First-principles data

WAcN3 (space group R3c, rhombohedral) was studied in DFT-HSE06, where its calculated minimum vertical gap between the valence and conduction bands equals 1.94 eV and its calculated band gap in the presence of spin-orbit coupling equals 1.73 eV.